- MgSbSe2I (C2/m, No. 12), [100] axis strained by +1.6%, remaining dimensions unchanged: r²SCAN average nearest-neighbor distance 2.702 Å, d_min(I–first shell) 2.849 Å, maximum first-shell bond length around iodine 2.849 Å
- Sc2AlN3 (P-3m1, No. 164), under biaxial strain of +0.8% in the (0001) plane: r²SCAN a 3.116 Å, unit-cell edge length c 7.510 Å, theoretical density 4.179 g cm⁻³, average nearest-neighbor distance 2.175 Å, d_min(Al–first shell) 2.121 Å, maximum first-shell bond length around aluminum 2.121 Å
- Ba3Sr (I4/mmm, No. 139): PBEsol atomic volume 57 Å^3/atom
- RbPbSbCl6 (P312, No. 149), at a pressure of 0.5 GPa: PBEsol atomic volume 33 Å^3/atom
- MgCdTe2 (R3m, No. 160), [0001] axis strained by -3%, remaining dimensions unchanged: BEEF-vdW calculated direct band gap 1.276 eV
- LiAlS2 (P-3m1): PET-OMAD-S (machine-learned potential) compression modulus 64 GPa
- Rb4RuO4 (C2/m), +3.38% shear strain between [100] and [010]: r2SCAN+D3(BJ)-ATM total magnetic moment per atom 0.2 Bohr magnetons per atom
- TaZr3C2N2 (Cmmm, No. 65): r2SCAN+SOC atomic volume 12 Å^3/atom
- Tl3NbO4 (Imm2, No. 44), at a pressure of 4 GPa: r²SCAN low-frequency dielectric constant 17
- SrAlGaPo4 (I222, No. 23): r²SCAN harmonic mean of the directional hole effective masses 0.208 m0, highest Γ-point phonon frequency of the simulation cell 289.2 cm^-1, mixing enthalpy with respect to I422 SrAl2Po4 and I422 SrGa2Po4 1.588 meV per atom
- CaScNi2As2 (P-3m1, No. 164): MS2 (remark: doubtful: it includes the strain energy of another functional's geometry) heat of formation -0.9 eV per atom
- Co3InN (Pm-3m): PBEsol DOS near EF (about ±0.2 eV) 0.645 states/eV per atom, degree of spin polarisation around EF -30.21 %, maximum atom-resolved spin moment 0.865 μ_B